| compound | symmetry | system | functional | remark | result |
|---|---|---|---|---|---|
| LiLuSTe | P3m1 | I-on-Te substitution, 1 in 9 | DFT-r2SCAN | - | cell length a 4.122 Å; lattice parameter c 6.953 Å; average distance from the dopant site to its 6 nearest neighbors 3.066 Å; change in cell volume per atom 0.023 % |
| Y2LuScO6 | P21/c | - | SevenNet-l3i5+D3(BJ) (machine-learned potential) | without LO-TO splitting | top zone-centre optical mode 655 1/cm |
| Ta2HfVC3 | P1 | - | AM05 | doubtful: it includes the strain energy of another functional's geometry | Ta$_{2}$V$_{2}$C$_{3}$–Ta$_{2}$Hf$_{2}$C$_{3}$ mixing energy (C2/m endmembers as reference) 44.65 meV atom⁻¹ |
| MgPtPd2 | P4/mmm | Li substituting for Pd, 1 in 16 | r2SCAN+rVV10+SOC | - | D(E) averaged from about 0.4 eV below to about 0.4 eV above E$_{F}$ 0.708 states/eV per atom |
| YLuZn$_{2}$P$_{2}$O$_{2}$ | P2/m | - | vdW-DF2 | doubtful: it includes the strain energy of another functional's geometry | LuZnPO–YZnPO mixing energy (R$\bar{3}$m endmembers as reference) -0.142 meV atom⁻¹ |
| ordered LaPd$_{2}$Ga$_{1.5}$Al$_{0.5}$ | C222 | Pt-on-Pd substitution (site 1 of 3), 1 in 12 | optB88-vdW | - | D(E) averaged from about 0.4 eV below to about 0.4 eV above E$_{F}$ 0.638 states/eV per atom |
| SrZn$_{3}$ | Pmmn | (100) facet, 8.6 Å film | OFR2 | doubtful: it includes the strain energy of another functional's geometry | surface energy σ 0.86 J m⁻² |
| Mg$_{3}$Y$_{4}$Ir | P4/mmm | - | DFT-HSE06 | - | D(E) averaged from about 0.4 eV below to about 0.4 eV above E$_{F}$ 0.614 states/eV per atom |
| V$_{2}$W | Fd$\bar{3}$m | Fe-on-W substitution, 12.5% Fe | PBEsol+DMFT | - | maximum long-time d-shell magnetic moment in the paramagnetic phase 1.672 Bohr magnetons; maximum instantaneous local moment of a d shell 2.333 Bohr magnetons |
| Ga$_{3}$Al$_{2}$B$_{3}$P$_{8}$ | P222 | Sn-on-Ga substitution (site 2 of 2), 1 in 6 | DFT-HSE06 | - | theoretical largest E$_{g}$ near the Fermi energy 1.391 eV; theoretical energy of the lowest unoccupied state relative to the highest occupied state 0.000 eV |
| InAlPSb | R3m | neutral In-on-Al antisite (next to 3 P and 1 Sb), 32-atom cell, from the pure elements | DFT (LDA) | doubtful: it includes the strain energy of another functional's geometry | energy of formation 0.10 eV |
| Sc2S3 | R-3c | (10-10) surface, 7.4 Å film | r2SCAN+rVV10 | - | surface energy σ 0.72 J m⁻² |
| IrAlO$_{4}$ | I4$_{1}$md | neutral Ir monovacancy, 48-atom cell, from the pure elements | DFT-HSE06 | doubtful: it includes the strain energy of another functional's geometry | energy of formation 10.00 eV |
| MgH2OCl2 | Pnma | (001) surface, 5.6 Å film | HSE12 | - | theoretical energy gap 5.72 eV |
| Y$_{2}$Au | Pnma | - | DFT-PBEsol | - | D(E) averaged from about 0.4 eV below to about 0.4 eV above E$_{F}$ 0.858 states/eV per atom |
| In$_{2}$GaAl$_{4}$P$_{7}$ | Cm | neutral Al monovacancy (site 4 of 4), 28-atom cell | DFT-HSE06 | doubtful: a missing or small moment may come from starting with too little spin, or none | theoretical largest E$_{g}$ near the Fermi energy 1.710 eV; theoretical energy of the lowest unoccupied state relative to the highest occupied state 0.000 eV |